Computed values

CaAl2S4 [Pnma] | r²SCAN | specific heat cv at 298 K: 0.682 J/(g K)